Simulation summary

According to Boltzmann equation in PET-MAD, on a structure that the potential relaxed and DFT didn't, Cs2AgCdGaSe4 (space group Pbcn) (temperature: 300) has an off-diagonal fraction κOD/κL at 300 K (phonon Boltzmann transport, MLFF) of 28.06 %, a four-phonon scattering fraction for heat-carrying phonons at 300 K (BTE, MLIP) of 16.6 %, a thermal-conductivity-weighted median phonon mean free path at 300 K from the BTE with a machine-learning interatomic potential of 11.2 nm, a lattice thermal conductivity along the a axis at 300 K from the Boltzmann transport equation with a machine learning interatomic potential of 0.47 W m⁻¹ K⁻¹, a bb component of the lattice thermal conductivity tensor at 300 K (BTE with MLIP force constants) of 0.50 W m⁻¹ K⁻¹ and a MLIP-based BTE lattice thermal conductivity along c at 300 K of 0.42 W m⁻¹ K⁻¹.
According to HSE06 hybrid DFT, Ca2Be3N3F (space group Cmce) has a calculated minimum vertical gap between the valence and conduction bands of 3.76 eV, a density of 2.81 g/cm^3 and a signed distance to the hull of all other phases (positive above) of 6 meV atom⁻¹.
According to r2SCAN meta-GGA, SrC3H (space group P-3m1) has a V/N of 13.0 Å³/atom.
At the r2SCAN+rVV10 level, MgGa2As2Te2S2 (space group P-3m1) shows a V/N of 25.1 Å³/atom.
At the r2SCAN meta-GGA level, TiPd5Hg2 (space group P4/mmm) shows a ΔEf of -0.42 eV/atom.
At the r2SCAN meta-GGA level, the (0001) ScInTeSe surface (space group R3m) (remark: may be polar) shows a surface energy per unit area of 0.39 J m⁻².
At the Boltzmann equation in r2SCAN, with Si's mass set to 72.6 level, Be6SiO8 (space group P-42m) (temperature: 300, mass of: Si, mass: 72.6) shows a directionally averaged κL at 300 K from the r2SCAN phonon BTE with one element's mass altered of 78.89 W m⁻¹ K⁻¹, a maximum directional κL at 300 K from the r2SCAN phonon Boltzmann transport equation with one element's mass modified of 81.99 W m⁻¹ K⁻¹, a smallest principal component of the lattice thermal conductivity tensor at 300 K from the Boltzmann transport equation with r²SCAN and a modified mass for one element of 72.69 W m⁻¹ K⁻¹, a κ_lat anisotropy ratio (max/min) at 300 K from the r2SCAN phonon BTE with mass substitution on a single element of 1.13, a κ_lat (avg., isotopically pure, 300 K, r2SCAN-BTE, mass of one element modified) of 81.02 W m⁻¹ K⁻¹ and a mean phonon Γ/ω at 300 K (r2SCAN BTE, atomic mass of one species altered) of 0.27 %.
At the r2SCAN meta-GGA level, the (10-1) surface of RbFe3Te3 (space group P21/m) shows an E_vac − EF of 3.46 eV.
At the perturbation theory (r2SCAN) level, In4Te2S (space group Pnnm) (temperature: 300, bands: hse06, carriers: electrons, doping: 19) shows an ε∞ (AMSET input) of 15.0.
According to HSE06 hybrid DFT, InGa7N8 (space group P3m1) has a net magnetic moment μ of 0.00 Bohr magnetons per atom.
At the r2SCAN meta-GGA level, the (110) surface of Pd3PtHg4 (space group I4/mmm) shows a surface energy per unit area of 0.90 J m⁻².
At the an optimally tuned hybrid with spin-orbit coupling level, Cs2La2(SeO3)(TeO3)I4 (space group Pm) shows a calculated bandgap energy of 5.94 eV.
According to r2SCAN meta-GGA, SrCaAlVO6 (space group F-43m) has a ΔEf of -3.10 eV/atom.
At the the Boltzmann equation for a metal (on r2SCAN's electron-phonon coupling, with PBEsol's spin-orbit correction) level, Hf2ZrTaB4 (space group Pm) (spin-orbit: if heavy) shows a ρph(300 K) from r2SCAN with any SOC correction of 17.67 μΩ cm, an e-ph-limited resistivity at 300 K, minimised over current direction of 9.05 μΩ cm, a ρ_max/ρ_min over crystal directions of 4.64, a conduction-electron mean free path at 300 K calculated with r2SCAN plus any correction for spin-orbit interaction of 7.3 nm, a Drude relaxation time at 300 K (r2SCAN, with any spin-orbit correction) of 12.4 fs and a r2SCAN resistivity of a square wire of width 8 nm at 300 K, including any spin-orbit correction of 13.3 μΩ cm.
At the r2SCAN meta-GGA level, Os3Al2Ge3 (space group P-4n2) shows a shear modulus of 108 GPa and an elastic modulus of 276 GPa.
At the vdW-DF-cx level, Ti4NbTe4 (space group I4/m) shows a net magnetic moment μ of 0.00 Bohr magnetons per atom.
According to phonons alone in r2SCAN, at 300 K, fluorite-type CuAl2 (spin-orbit: if heavy) has a ρph(300 K) from r2SCAN with any SOC correction of 4.08 μΩ cm and a conduction-electron mean free path at 300 K calculated with r2SCAN plus any correction for spin-orbit interaction of 23.8 nm.
According to r2SCAN+rVV10, the (001) surface of C12H10 (space group P21/c) has a surface energy per unit area of 0.10 J m⁻².
According to r2SCAN meta-GGA, the (210) LaNiSb surface (space group F-43m) (non-spin-polarized) has a surface energy per unit area of 1.00 J m⁻².
According to r2SCAN meta-GGA, Li2Ag3 (space group I4/mmm) has a calculated bandgap energy of 0.00 eV.
At the r2SCAN meta-GGA level, Pt3AlO6 (space group P21/m) shows a bulk modulus of 69 GPa.
According to r2SCAN meta-GGA, the (112) Sc6RhN4 surface (space group I4/mmm) has a surface energy per unit area of 1.43 J m⁻².
According to r2SCAN meta-GGA, LiSr4Mg7ON7 (space group P3m1) has a net magnetic moment μ of 0.00 Bohr magnetons per atom.
At the r2SCAN meta-GGA level, Ru3IrSb9Te3 (space group R3) shows a ΔEf of -0.33 eV/atom.
According to r2SCAN+rVV10, the (10-17) surface of CsAu3 (space group R-3m) has a surface energy per unit area of 0.55 J m⁻².
At the r2SCAN meta-GGA level, ceria (CeO2) shows a net magnetic moment μ of 0.00 Bohr magnetons per atom.
According to Boltzmann equation in PET-MAD, on a structure that the potential relaxed and DFT didn't, ScAlTeO6 (space group P42nm) (temperature: 300) has a mean phonon thermal conductivity κph at 300 K from the Peierls-Boltzmann equation with a learned interatomic potential of 15.85 W m⁻¹ K⁻¹, a largest principal value of the lattice thermal conductivity tensor at 300 K (machine learning interatomic potential, phonon BTE) of 16.34 W m⁻¹ K⁻¹, a LTC in the most thermally resistive direction at 300 K from the phonon Boltzmann equation with MLIP force constants of 14.86 W m⁻¹ K⁻¹, a max/min LTC anisotropy at 300 K (MLIP-BTE) of 1.10, an average isotopically pure lattice thermal conductivity at 300 K (BTE, machine-learning potential) of 16.09 W m⁻¹ K⁻¹ and a phonon ⟨Γ/ω⟩ at 300 K (MLIP, BTE) of 1.11 %.
At the r2SCAN meta-GGA level, Ba3GaN3HF (space group P-1) shows a density of 5.46 g/cm^3, a signed distance to the hull of all other phases (positive above) of 27 meV atom⁻¹ and an energy of cohesion of 4.21 eV/atom.
According to HSE06 hybrid DFT, Cs5CuNi2Al2O10 (space group P1) has a calculated minimum vertical gap between the valence and conduction bands of 3.09 eV, a calculated band gap including spin-orbit coupling of 3.09 eV, a density of 4.15 g/cm^3 and a signed distance to the hull of all other phases (positive above) of 32 meV atom⁻¹.
At the G0W0@r2SCAN, with spin-orbit coupling where it matters, at 300 K level, Hg2GeTe4 (space group Pc) (start: r²SCAN, carriers: electrons) shows an n-type DOS effective mass md* at the G₀W₀ level of 0.08 mₑ.
At the r2SCANh level, Bi3TaO7 (space group Cmcm) shows a ΔEf of -1.84 eV/atom.
According to r2SCAN meta-GGA, Tm2BeB3C2 (space group Amm2) (remark: 4f moments left out) has a net magnetic moment μ of 0.00 Bohr magnetons per atom.